Calculated properties

formula, system, method, remark, "log10 of the equilibrium fractional coverage by the intact molecule, ignoring reactions (250 °C)"
a-SiO2 with a surface OH coverage of 4.1 per nm², "dicarbonyl(cyclopentadienyl)cobalt adsorbed, lateral cell area 1.45 nm², under 10 Pa of gas", transition-state theory on ωB97M-V//r2SCAN+rVV10, not checked against measurements; one patch of a glass that a learned potential made; the slab has a lower form, -4.8